Simulation summary

r2SCAN gives GeBr2 (Pnma) a r2SCAN-calculated ε_inf of 4.66.

r2SCAN gives Na3AgSn2S6 (C2/m) a r2SCAN-calculated ε_inf of 6.10.

r2SCAN gives ordered Hg0.5Zn0.5Sn0.75Ge0.25P2 (P-4) a r2SCAN-calculated ε_inf of 12.16.

r2SCAN predicts that Zn2SbN3 (zinc antimony nitride) (Cc) has a r2SCAN-calculated ε_inf of 8.12.

r2SCAN gives CaMgAlPN4 (Pc) a r2SCAN-calculated ε_inf of 4.28.

r2SCAN gives NaHgAs7O18 (R3m) a r2SCAN-calculated ε_inf of 3.92.

r2SCAN gives MgCdGe2AsP3 (P1) a r2SCAN-calculated ε_inf of 9.93.

r2SCAN gives delafossite CuRhO2 (R-3m) a r2SCAN-calculated ε_inf of 9.72.

r2SCAN gives NaGeN (P63mc) a r2SCAN-calculated ε_inf of 6.33.

r2SCAN predicts that Rb2MgZn2Si2H10 (C2/m) has a r2SCAN-calculated ε_inf of 3.65.

r2SCAN predicts that Li5AgO4 (Fddd) has a r2SCAN-calculated ε_inf of 4.03.

r2SCAN gives ordered In0.5Ga0.5F2 (Pnma) a r2SCAN-calculated ε_inf of 2.80.

r2SCAN gives Sr3LaH9 (Pmma) a r2SCAN-calculated ε_inf of 4.35.

r2SCAN predicts that Cu2HgO4 (P-1) has a r2SCAN-calculated ε_inf of 9.48.

r2SCAN gives SiSe2 (silicon diselenide) (P2_1/c) a r2SCAN-calculated ε_inf of 5.17.

r2SCAN predicts that Li2Sr3Al2ON4 (P2_1/c) has a r2SCAN-calculated ε_inf of 4.66.